DFT (PBEsol) run on PbRuLaSi (P21/m), [010] axis strained by +2%, remaining dimensions unchanged finished: calculated energy band gap = 0.00 eV
hybrid DFT (HSE06) run on GaInAs2 (P3m1) finished: calculated energy band gap = 0.53 eV; vs experimental value: Ga0.5In0.5As (alloy, F-43m): band gap 0.72 eV (polycrystal, 300 K, direct, n = 5e16 to 2.5e18 cm-3, photoconductivity)
hybrid DFT (HSE06) run on Ta12RhAuSb2 (Pmm2), -0.8% biaxial strain in the (001) plane finished: calculated energy band gap = 0.00 eV
DFT (PBEsol) run on Sr3PbSn2O9 (P-3m1) finished: calculated energy band gap = 0.24 eV
HSE06+D3 run on YAlCl6 (C2) finished: calculated energy band gap = 5.99 eV
PBE0-1/3 run on ZnCd5SSe5 (P3m1), (0001)-plane biaxial strain: -3% finished: calculated energy band gap = 2.69 eV
HLE17 run on Zn3Be3S4Te2 (P3m1), (0001)-plane biaxial strain: -1.5% finished: calculated energy band gap = 2.19 eV
DFT (r2SCAN) run on Ga3Au3S3Te2Se (Cm) finished: calculated energy band gap = 0.00 eV
DFT (LDA) run on C10H8Br2I2Sb2Pt (P-1) finished: calculated energy band gap = 0.00 eV
hybrid DFT (HSE06) run on CuYGe (P-6m2) finished: calculated energy band gap = 0.00 eV
hybrid DFT (HSE06) run on InAu2AsSe4 (I-4) finished: calculated energy band gap = 0.85 eV
HSE12s run on GaMg (C2/m) finished: calculated energy band gap = 0.00 eV
hybrid DFT (HSE06) run on Ir4NbMg3 (P4/mmm) finished: calculated energy band gap = 0.00 eV
SCAN run on LuTeSe2O (P4/nmm) finished: calculated energy band gap = 0.00 eV
hybrid DFT (HSE06) run on FeV3TiZr (R3m) finished: calculated energy band gap = 0.00 eV
WC run on Ga2SnGeP4 (Fmm2), in the SnIn2GeP4 lattice finished: calculated energy band gap = 0.00 eV